First-principles data

Formula & Space group & System & Functional & Result \\
\hline
Sn3Si5 & Cm & - & GFN1-xTB (tight binding) & average volume per atom 25.5 Å³/atom \\
monoclinic KLaRbTe$_4$Y & P2/m, No. 10 & +0.8% biaxial strain in the (001) plane & r²SCAN & average volume per atom 39.1 Å³/atom \\
cubic ordered Al$_{0.25}$In$_{0.75}$N & P-43m, No. 215 & - & GGA-PBEsol & G$_H$ 64.62 GPa; Young's modulus E in the Hill approximation 169.5 GPa; largest normal-mode wavenumber at the simulation cell's Brillouin-zone center 631.8 cm-1; ΔE$_{mix}$ vs. F-43m AlN and F-43m InN 32.84 meV per atom; Voigt-Reuss-Hill Poisson ratio ν$_{VRH}$ 0.312; H$_V$ (empirical estimate) 9.758 GPa \\
orthorhombic Sc$_3$SeSiTe & Imm2, No. 44 & - & WC & density of states within about 0.4 eV of the Fermi energy 0.407 states/eV per atom \\